First-principles data

Q: What does ωB97X-D3(BJ) give for gaseous Mo(CO)2(NO) (name: dicarbonyl(nitrosyl)molybdenum)?
A: The q_Hirshfeld(Mo) is 0.49 e, the minimum Hirshfeld fragment charge of one carbonyl ligand is -0.16 e, the max. signed Hirshfeld charge on one CO ligand is -0.12 e, the Hirshfeld charge on the nitrosyl ligand is -0.22 e, the Hirshfeld spin density on Mo is 0.31 and the lowest integrated Hirshfeld spin density on a single carbonyl ligand is 0.06.

Task: estimate the transition-state theory on ωB97M-V//r2SCAN+rVV10 result for the reaction O-Sn(NMe2)3* + H2O → O-Sn(NMe2)2(OH)* + HNMe2 (co-reactant's ligand exchange; following O-H* + Sn(NMe2)4 → O-Sn(NMe2)3* + HNMe2; the grafted Sn is bonded to one O of the surface) on α-cristobalite SiO2(101) with 4.9 single silanols per nm² (1.63 nm² cell) (remark: r2SCAN+rVV10 missed its lab check on barriers; a barrierless path may exist; a lower path may exist; the products lie above the transition state).
Answer: log10 of the gas-surface reaction rate in s⁻¹ per free site at a reactant gas pressure of 1 Torr and 200 °C 5.1, log10 of the gas-surface reaction rate in s⁻¹ per free site at a reactant gas pressure of 1 Torr and 300 °C 4.4, log10 of the gas-surface reaction rate in s⁻¹ per free site at a reactant gas pressure of 1 Torr and 400 °C 4.0, log k (base 10, s⁻¹) referenced to the adsorbed state, T = 100 °C 8.0, log k (base 10, s⁻¹) referenced to the adsorbed state, T = 200 °C 8.8 and log k (base 10, s⁻¹) referenced to the adsorbed state, T = 300 °C 9.3

Task: estimate the HSE06 on r2SCAN geometries result for an H atom (of a hydroxyl; nearest O at 0.985 and 1.75 Å; its O has In at 2.13 Å (which has 5 O), In at 2.17 Å (6 O)) at an O vacancy holding two H (charge 0; as one H on metal and a hydroxyl; the missing O was bonded to 3 In; nearest metals In at 2.0 Å, In at 2.1 Å, In at 2.3 Å, Zn at 3.0 Å and Zn at 3.2 Å) in InGaZnO4 in the amorphous state (remark: such values missed their lab check, which had only other elements; a learned potential made the glass; it may ionize in a larger cell; includes a lasting rearrangement of the glass).
Answer: ²H quadrupolar coupling constant (C_Q) 0.229 MHz and asymmetry ηQ of the quadrupole coupling tensor 0.04

Task: estimate the rev-vdW-DF2 result for AlH2(acac)* on Al–Ir-terminated IrAl(110) (acac: acetylacetonate) (remark: a bond is so stretched that an adsorbate may be little more than its pieces).
Answer: closest Al(ads)–Ir(surf) contact 2.44 Å, shortest Al-Al bond length at the adsorbate/surface interface 2.96 Å, closest H(ads)–Ir(surf) contact 1.64 Å, length of the longest C-C bond within the adsorbed species 1.49 Å, Al–O bond distance in the adsorbate 1.82 Å and C–O bond distance in the adsorbate 1.30 Å

Task: estimate the r2SCAN-D4//ωB97X-D3(BJ) result for the gas-phase dissociative electron attachment e⁻ + Cu(OEt) → Cu + OEt⁻ (remark: not checked against measurements).
Answer: thermodynamic threshold energy at 0 K 0.99 eV

Q: What does ωB97M-V without VV10//ωB97X-D3(BJ) give for gaseous CdI2 (name: cadmium diiodide)?
A: The magnitude of the dipole moment is 0.01 D.

Q: What does scalar-relativistic r2SCAN give for the Ca + I system (two neutral atoms in free space) (lowest-energy electronic solution found, interaction potential in units of the bare nucleus–nucleus Coulomb energy) (remark: not checked against measurements)?
A: The screening function at an interatomic distance of 1.2 Å is 0.00695, the screening function at an interatomic distance of 1.3 Å is 0.00525, the screening function at an interatomic distance of 1.4 Å is 0.00399, the screening function at an interatomic distance of 1.5 Å is 0.00301, the screening function at an interatomic distance of 1.6 Å is 0.00222 and the screening function at an interatomic distance of 1.8 Å is 0.00108.

Q: What does PBE0-D3(BJ)//ωB97X-D3(BJ) give for gaseous SiH3 (name: silyl radical)?
A: The adiabatic ionisation potential (AIP) is 8.22 eV.

Q: What does LDA on r2SCAN+rVV10 geometries give for a slab model of the antipolar orthorhombic Pbca HfO2 (100) surface (free-standing, 6 cation layers) (Miller indices referred to a 10.0 × 5.2 × 5.0 Å cell, under +3% biaxial strain, clean surfaces) (remark: not checked against measurements; it may have no barrier to the lower form; only metastable)?
A: The surface energy γ (mean of both faces, relative to the equally strained crystal) is 1.9 J/m^2, the relative energy (unstrained monoclinic P21/c bulk taken as zero) is 710.6 meV per cation and the abs. face-to-face vacuum-level offset is 0.00 eV.

Task: estimate the r2SCAN+rVV10 result for HfO2 in the orthorhombic Pbcn structure with 6.25% Si substitution on the cation sublattice (in-plane cell vectors of the polar phase's (001) plane scaled by -1% biaxial strain, own orientation of lowest energy, one special quasi-random Hf30Si2O64 cell).
Answer: average AIM (Bader) charge of Si 3.30 e, average AIM (Bader) charge of Hf 2.74 e and average AIM (Bader) charge of O -1.39 e

Task: estimate the r2SCAN+rVV10 result for the etch step (*Ge)(*Si)(*SiF)SiF + HF(g) → (*Ge)(*SiF)SiF2 + *SiH (HF breaking the Si-Si back bond; Ge in place of one of the site's Si neighbours) on fluorine-passivated Si(100)-2×1 surface with one fluorine atom on each dimer atom (simulation box with 1.18 nm² in-plane area) (remark: not checked against measurements).
Answer: E_ads = E(surface + reactant) − E(surface) − E(reactant) -0.43 eV and ΔE (separated reactants → product) -0.85 eV

Task: estimate the r2SCAN on HSE06 geometries result for a C-on-N substitution adjacent to a missing Al atom in w-AlN (charge -1, spin 1/2, about Cs symmetry, nucleus: Al with 3 N at 1.87 to 1.92 Å and 1 C at 1.94 Å, 3.12 Å from the atom with the most spin) (remark: this charge is never the stable one).
Answer: ²⁷Al CQ 5.62 MHz and spin density integrated over the atom's Voronoi cell 0.000 electrons

Q: What does ωB97M-V//ωB97X-D3(BJ) give for gaseous CFClI (name: chlorofluoroiodomethyl radical)?
A: The energy change of the cation on relaxation from the neutral geometry is -0.80 eV and the anion energy change on optimisation from the neutral molecule's geometry is -1.33 eV.

Q: What does DD-RSH-CAM give for a B interstitial defect in α-Ga2O3 [R-3c] (remark: a lower state may be missing; this method missed its lab check)?
A: The highest stable defect charge state is 3 e and the lowest stable defect charge state is 0.00 e.

Task: estimate the PBE0-D3(BJ)//ωB97X-D3(BJ) result for the gas-phase dissociation Sn(allyl)Me3 → Sn(allyl)Me2 + CH3 (remark: not checked against measurements).
Answer: energy required to break the bond at T = 0 K 2.83 eV

Task: estimate the HSE06 on r2SCAN+rVV10 geometries result for non-polar orthorhombic (Pbcn) HfO2 with Al on 6.25% of the cation sites and compensating vacancies on 1.56% of the O sites, with the dopants filling adjacent cation planes in turn, normal to the polar phase's c axis (relaxed lattice, Hf30Al2O63 simulation cell) (remark: not checked against measurements).
Answer: calculated bandgap (counting any defect levels) 5.8 eV

Task: estimate the r2SCAN+rVV10 result for the band of the bend of GeH bonded to three Ge (8 modes per cell) at the reacting site before the step Ge-H* + Hf(NMe2)4 → Ge-Hf(NMe2)3* + HNMe2 on H-passivated Ge(100)-2×1 surface made up of H–Ge–Ge–H dimers (computational cell 1.3 nm² in area).
Answer: harmonic vibrational frequency of the band's lowest mode 541 cm-1 and highest harmonic frequency in the band 562 cm-1

Q: What does RPBE//PBE0-D3(BJ) give for the gas-phase reaction Co(iPr-amd)2 → Co(iPr-amd)(CH3) + CH3CH(CH3)NCNCH(CH3)CH3 (iPr-amd: N,N'-diisopropylacetamidinate) (remark: the same calculation in ωB97M-V missed its lab check on main-group barriers; a bond opens before this saddle, over an unknown barrier)?
A: The ΔH‡_298 (single step) is 195.1 kJ mol⁻¹.

Task: estimate the TASK result for the C interstitial at SiO2/4H-SiC interfaces on the two polar faces (1.0 Å into the amorphous SiO2 from interface 1, the Si face, (0001), of 4H-SiC against SiO2, bonded to 1 H + 1 O + 1 Si at charge +2, bonded to 1 O + 3 Si at charge -2) (remark: one site in one model; a metastable level in HSE06; the defect moves or rebonds away from this site; the same calculation in HSE06 missed its lab check).
Answer: +2/+1 CTL referenced to the 4H-SiC VBM 0.15 eV

Q: What does DFT (r2SCAN) give for an In atom (bonded to 6 O; 3.44 Å from the defect) at an O vacancy holding one H (charge +1; as H on metal; the missing O was bonded to 2 In and 1 Ga; nearest metals In at 2.0 Å, In at 2.1 Å, Ga at 2.8 Å, In at 3.1 Å and Ga at 3.2 Å) in In-Ga-O in the amorphous phase (In:Ga at. ratio 2:1) (remark: such values missed their lab check, which had only other elements; a learned potential made the glass; includes a lasting rearrangement of the glass)?
A: The quadrupole coupling constant C_Q of ¹¹⁵In is 150 MHz and the asymmetry ηQ of the quadrupole coupling tensor is 0.89.

Task: estimate the ωB97M-V/SMD//B3LYP-D4 result for the second transition state in the aqueous cleavage of the Si-N bond of Si(NH2)2F-NHSiH3 (a cluster model of silicon nitride) by H2SO4 (3 further explicit waters, etchant at 1 mol/L, its parts already together, associative path; at this point: H transfer).
Answer: bond order (Wiberg) of the Si–N linkage to the departing fragment 0.84, central Si atomic charge (IAO) 1.84 e and IAO partial charge of the leaving nitrogen atom -1.17 e

Task: estimate the hybrid DFT (HSE06) result for a-InGaZnO (In:Ga:Zn = 5:1:6) with one O atom replaced by F (threefold O site in the pristine host, with Ga at 1.84 Å and In at 2.06 and 2.16 Å) (remark: a learned potential made the glass; not checked against measurements; one site in one model; includes a lasting rearrangement of the glass).
Answer: (+1/-1) charge transition level below the CBM -0.83 eV

Task: estimate the LAK ΔSCF on r2SCAN geometries result for the O atom (of those within 4 Å) whose 1s level changes most at an O vacancy (charge 0) in In-Ga-Zn oxide (amorphous, 3:1:1 metal atomic ratio) (remark: not checked against measurements; a learned potential made the glass; some sites may ionize in a larger cell; some sites include a lasting rearrangement of the glass).
Answer: site-averaged O 1s CLS (16 sites, site BE minus mean O BE in the defect-free film) 0.15 eV, minimum ΔEB(O 1s) over 16 sites, referenced to the mean for O in the defect-free film -0.58 eV, O 1s core-level binding energy shift relative to the O average in the defect-free film (maximum over 16 sites) 0.82 eV, 1σ spread of the O 1s core-level binding-energy shift over 16 sites 0.42 eV, mean O 1s binding energy of the 3 sites bound to 3 In minus that of all O atoms in the defect-free film -0.43 eV and site-averaged oxygen 1s core-electron binding energy shift (ΔCEBE) for the 3 sites bonded to 3 indium and 1 gallium atoms, relative to the oxygen mean in the defect-free film 0.55 eV

Task: estimate the PBEsol at r2SCAN's lattice result for a B-on-Si substitution adjacent to a P-on-Si substitution in beta-Si3N4 (charge 0, C1 symmetry, local vibrational mode: the 3rd highest of 6, mostly of atoms other than the defect's P and B, in a phonon gap) (remark: its lab check passed, but had no case like this).
Answer: harmonic vibrational frequency 806 cm-1

Q: What does PBEsol on rescaled r2SCAN geometries give for a free-standing 0.76 nm thick (110) film of Cu [Fm-3m] (6 atomic layers, with 5.5 Cl atoms/nm² adsorbed in an ordered layer on the top face) (remark: not checked against measurements)?
A: The [E(slab + n Cl) − E(slab) − (n/2) E(Cl2)]/n without ZPE is -2.23 eV.

Task: estimate the RPBE result for an isolated Ru adatom on O-covered Mo(110) (0.5 ML O in threefold hollows, 2×1 structure) (remark: the same calculation in r2SCAN+rVV10 missed its lab check on barriers; a lower site may have been missed; the adatom is metastable, as it's lower once it enters or rearranges the surface; it may sink or react before it hops).
Answer: ΔE_hop, easy direction 0.895 eV and adatom migration barrier for hopping in the second most favourable direction 1.160 eV

Task: estimate the B2GP-PLYP-D3(BJ)//ωB97X-D3(BJ) result for the gas-phase reaction e + Rh(CO)(PF3) → CO⁺ + Rh(PF3) + 2e (remark: not checked against measurements).
Answer: thermodynamic threshold energy at 0 K 15.62 eV

Q: What does ωB97M-V/SMD//B3LYP-D4 give for the first transition state in the aqueous cleavage of the Si-H bond of Si(SiH3)(NH2)(OH)-H (a cluster model of silicon with nitrogen) by water (3 further explicit waters, in pure water, associative path; at this point: Si-O forms and 2 H transfers)?
A: The bond order (Wiberg) of the Si–H linkage to the departing fragment is 0.86, the central Si atomic charge (IAO) is 1.15 e, the IAO partial charge of the leaving hydrogen atom is -0.20 e and the Wiberg bond order of the Si–O bond being formed is 0.27.

Task: estimate the HSE06 on r2SCAN+rVV10 geometries result for Sc-for-Al substitution at the (10-10) 180° domain wall of wurtzite-structure AlN (zigzag IDB* wall, defect charge q = 0, A_wall = 93 Å² per defect) (remark: not checked against measurements).
Answer: defect binding energy at the domain wall, where positive values favour binding 0.080 eV and absolute energy difference between the two domains 0.000 eV

Task: estimate the ωB97X-D3(BJ) result for gaseous Ti(N(CH3)2)3(CH3).
Answer: permanent electric dipole moment (μ) 1.30 D

Q: What does ωB97X-D3(BJ) give for gaseous GaHCl (name: chlorohydridogallium)?
A: The Ga–H interatomic distance is 1.595 Å, the Ga–Cl interatomic distance is 2.162 Å and the Cl–Ga–H angle is 116 degrees.

Task: estimate the r2SCAN ΔSCF result for a missing Ga atom adjacent to a H interstitial defect in wurtzite GaN [P63mc] (charge -2, atom: Ga with 4 N at 1.86 to 2.00 Å, 3.1 Å from the defect) (remark: such values missed their lab check, which had only other elements).
Answer: binding-energy shift of the Ga 2p photoemission peak from its position in the defect-free material -1.10 eV, initial-state component of the gallium 2p XPS chemical shift, referenced to the defect-free host -1.10 eV and screening contribution to the Ga 2p binding-energy shift with respect to the pristine crystal 0.00 eV